First-principles data

Task: estimate the B2GP-PLYP-D3(BJ)//ωB97X-D3(BJ) result for dissociative electron attachment to gas-phase MoO2(NH2) forming NH2⁻ and MoO2 (remark: not checked against measurements).
Answer: thermodynamic threshold (T = 0 K) 3.58 eV

Task: estimate the r²SCAN ΔSCF on r²SCAN+rVV10 geometries result for an I atom (bonded to 3 Ru of the surface) of reacted HI (split into I (on Ru) and H (on Ru)) on Ru(0001)-(2×2) with 0.25 ML of O in hcp sites (at a coverage of 0.99/nm²) (remark: not checked against measurements; other products may be lower).
Answer: ΔBE(I 3d5/2) vs. I bonded to H in HI(g) (adsorbate-free surface work function Φ added) -2.65 eV, I 3d5/2 initial-state shift vs. H-bound I in HI(g), adsorbate-free surface work function added 1.27 eV and final-state contribution to the I 3d5/2 core-level shift relative to I bonded to H in gas-phase HI, with the work function of the adsorbate-free surface added -3.92 eV

Q: What does DFT (r2SCAN) give for an O atom (bonded to 1 In and 2 Ga; 2.60 Å from the defect) at interstitial H (charge -1; as H on metal; nearest metals Ga at 1.5 Å, Ga at 2.5 Å, In at 2.6 Å, In at 3.0 Å and In at 3.1 Å) in In-Ga-Zn oxide (amorphous, 2:2:1 metal atomic ratio) (remark: not checked against measurements; a learned potential made the glass; usually not the lowest form at this charge; includes a lasting rearrangement of the glass; without the cell's charged background, about 0.2 eV higher per unit of positive charge; with the core hole its sign may differ)?
A: The initial-state O 1s core-level binding energy shift relative to the O average in the defect-free film is 0.07 eV and the initial-state ΔBE(O 1s) vs. the same atom without the defect is -0.47 eV.

Task: estimate the RPBE result for a single Mo adatom on the Co(0001) surface whose outermost layer is one-quarter Au (remark: functionals disagree on its spin; the added element's arrangement is assumed).
Answer: d_min(adatom–Co) at the saddle point of the lowest-energy hopping path 2.22 Å, h_TS of the easiest hop (zero at the clean surface's outermost atom) 1.48 Å, atoms-in-molecules (AIM) charge at the saddle point of the minimum-barrier hop 0.56 e and absolute Hirshfeld spin moment of the adatom at the saddle point of the easiest hop 2.99 Bohr magnetons

Q: What does LDA on rescaled PBEsol geometries give for the (557) face of Pt (platinum) (Fm-3m) (stepped surface with (111) terraces, unreconstructed) (remark: not checked against measurements)?
A: The work function is 5.99 eV.
As measured, Pt (Fm-3m) has a work function of 5.36 eV (average value).

Task: estimate the DD-r²SCAN result for a N–N defect pair (N_O–N_O) in bixbyite indium sesquioxide (Ia-3) (ground-state structure at each charge state q) (remark: the supercell may bias an open shell's anisotropy; not checked against measurements).
Answer: lowest diagonal component of the elastic dipole tensor in its principal axes, for charge state +2 and a Fermi level at the valence band edge (positive if it swells the crystal) 3.2 eV, P_2 (principal elastic dipole components ordered P_1 ≤ P_2 ≤ P_3, positive = expansive), q = +2, E_F = E_VBM 8.2 eV and largest principal value of the elastic dipole tensor in charge state +2 with the Fermi level at the VBM (positive for lattice expansion) 13.8 eV

Task: estimate the hybrid DFT (HSE06) result for N on O's site in theta-Al2O3 (C2/m) (in its lowest form at each charge) (remark: the supercell may bias an open shell's anisotropy; not checked against measurements).
Answer: slope of the defect formation energy versus biaxial strain in the (001) plane (tensile positive) for charge state 0 -84 meV/% and ∂E_form/∂ε for [100] uniaxial loading with free lateral relaxation, tensile strain positive, charge 0 -28 meV/%

Task: estimate the hybrid DFT (HSE06) result for Hf3Cu4Si4 (Immm) (r2SCAN structure, axes a < b < c).
Answer: areal ballistic conductance for transport normal to the (001) plane 0.394 ×10¹⁵ S/m², areal ballistic conductance for transport normal to the (100) plane 0.354 ×10¹⁵ S/m², areal ballistic conductance for transport normal to the (010) plane 0.475 ×10¹⁵ S/m², areal ballistic conductance for transport normal to the (110) plane 0.393 ×10¹⁵ S/m², areal ballistic conductance for transport normal to the (101) plane 0.354 ×10¹⁵ S/m² and areal ballistic conductance for transport normal to the (011) plane 0.459 ×10¹⁵ S/m²